DFT results

| Compound | Symmetry | Method | Result |
|---|---|---|---|
| U2NpZrN4 | P2/m | r²SCAN | states at the Fermi level 0.57 per eV per atom |
| Fe2GeI8 | No. 12 | r2SCAN+U+rVV10 | mean Bader basin volume (Fe) 14.1 Å³; mean Bader basin volume (Ge) 19.2 Å³; mean Bader basin volume (I) 47.5 Å³ |